First-principles data

RPBE//rev-vdW-DF2 predicts that the reaction Ir(EtCp)(cod)* → Ir(cyclo[CH2CH2CHCHCH2CHCHCH])(EtCp)* + H* on Al/Ir-terminated IrAl(110) (cod: 1,5-cyclooctadiene) has a transition-state energy relative to the gas-phase reactant of 1.08 eV.
ωB97M-V/SMD//B3LYP-D4 with 12 explicit outer waters plus a DLPNO-CCSD(T) correction found without them predicts that the substitution equilibrium [Hf(OH)6]²⁻ + C2H2O4 ⇄ [Hf(C2O4)(OH)4]²⁻ + 2 H2O in aqueous medium (ligand, in any protonation state: oxalate) (remark: not checked against measurements, and ωB97M-V/SMD's mean absolute error on binding constants is 1.8 log units; a structure keeps a stray imaginary mode) has a log K at 25 °C of 16.2.